First-principles data

Calculations on the recoil ejection of Hf(NH2) from the surface of amino-functionalized m-HfO2(001) with bridging NH2 at 3.8 per nm² and bridging OH at 3.8 per nm² (one trajectory at a recoil energy of 14.65 eV, collective outward-normal kick to Hf(NH2) including bridging ligands, 5 Hf-O and 1 N-Hf surface bonds, Hf 2.15 Å below the highest atom, 1.06 nm² cell, 0 K) with r²SCAN molecular dynamics (remark: may be off, as the trajectory didn't conserve energy well) yield a potential energy change at 176.8 fs of 10.74 eV, a potential energy change at 222.08 fs of 9.52 eV, a potential energy change at 273.07 fs of 10.91 eV, a potential energy change at 337.57 fs of 10.64 eV and a potential energy change at 406.41 fs of 10.89 eV.